Simulation summary

[LDA] Bi4Sb2SeTe8, substitutional Cd on the Sb site in a sheet, 1 out of 4 (remark: doubtful): work function = 5.40 eV
[HSE06] Cu2Al5 (space group I4/mmm), (110) surface, 9.9 Å film: work function = 4.47 eV
[HISS] LaIr2PdAl4 (space group R-3m, No. 166), (10-10) face, 3.7-Å-thick slab: work function = 3.68 eV
[TM] CaPd4Bi2 (space group P4_2/mnm, No. 136), (100) face, 12.0-Å-thick slab: work function = 3.55 eV
[HSE06] CaPdAgSi2, (100) thin film, ~10 Å thick, outermost Ag replaced by Cd: work function = 4.23 eV
[r2SCAN] Fe6Pt5Ni (space group Immm, No. 71), (001) face, 11.2-Å-thick slab: work function = 4.86 eV
[vdW-DF-C09] Y6AuSe5 (space group C2/m, No. 12), (010) face, 12.1-Å-thick slab: work function = 2.67 eV
[PBEsol] RhNi2Te6 (space group P-31m, No. 162), (10-10) face, 11.6-Å-thick slab: work function = 4.89 eV
[HSE06] PdIn2 (space group Fm-3m), (111) surface, 11.0 Å film: work function = 3.94 eV
[r2SCAN] TiAu9 (space group C2/m, No. 12), (010) face, 4.0-Å-thick slab: work function = 4.86 eV
[r2SCAN] CrRh3 (space group I4/mmm), (100) surface, 5.6 Å film (remark: doubtful): work function = 4.73 eV
[HSEsol] CaAuAl2 (space group Cmcm), (001) surface, 3.5 Å film: work function = 3.81 eV
[r2SCAN] Co5Te6 (space group R-3, No. 148), (10-11) face, 10.8-Å-thick slab: work function = 4.64 eV
[r2SCAN] MgYPd, (001) thin film, about 13 Å thick, orientation given in the ordered crystal's axes, with lutetium in place of the outermost yttrium: work function = 3.27 eV
[r2SCAN] Sc4FeAl3 (space group P4/mmm), (110) surface, 11.3 Å film: work function = 3.93 eV
[PBEsol] Zr3TiVN5 (space group Imm2, No. 44), (010) face, 4.4-Å-thick slab (remark: not the ground state): work function = 2.68 eV
[r2SCAN+SOC] Nb2CuSi2 (space group Immm, No. 71), (100) face, 12.8-Å-thick slab: work function = 4.33 eV
[optB86b-vdW] rock-salt ZrN (space group Fm-3m, No. 225), (001) face, 9.1-Å-thick slab: work function = 2.45 eV; vs measured: ZrN (Fm-3m): work function 3.9 eV
[r2SCAN+rVV10] LuPdAl (space group P-62m), (10-10) surface, 18.6 Å film: work function = 3.47 eV
[r2SCAN] V3CrSe8 (space group R-3m, No. 166), two-dimensional crystal, 2-layer stack: work function = 5.57 eV
[PBEsol] double perovskite La2NiPtO6, (010) face, 5.7-Å-thick slab: work function = 5.26 eV
[PBEsol] CuNiO2, (100) thin film, about 7 Å thick, orientation given in the ordered crystal's axes, with lithium in place of the outermost copper: work function = 4.73 eV
[r2SCAN] NiSbTe (space group P2_13, No. 198), (110) face, 8.9-Å-thick slab: work function = 4.56 eV
[r2SCAN] CdSn5Se6 (space group C2/m), (010) surface, 6.3 Å film: work function = 4.41 eV
[r2SCAN+SOC] TaVMoC2 (space group R3m, No. 160), (11-20) face, 9.1-Å-thick slab: work function = 3.87 eV
[rVV10] TaSiTe (space group P4/nmm, No. 129), two-dimensional crystal, 1 layer thick: work function = 4.32 eV
[PBEsol] Fe4PtNi (space group Pmmm, No. 47), (110) face, 4.2-Å-thick slab: work function = 4.93 eV
[r2SCAN] SrAg2InGa (space group Imm2, No. 44), (010) face, 8.9-Å-thick slab: work function = 3.46 eV
[PBEsol] SrLa2 (space group P-3m1, No. 164), (10-10) face, 6.6-Å-thick slab: work function = 2.83 eV
[r2SCAN] BaAgSi (space group Immm, No. 71), (100) face, 4.5-Å-thick slab: work function = 2.98 eV
[PBEsol] Zr2Se (space group P6_3/mmc, No. 194), (11-20) face, 3.5-Å-thick slab: work function = 4.22 eV
[HSE06] La4CoBi2 (space group I4/mmm, No. 139), (100) face, 7.4-Å-thick slab: work function = 3.02 eV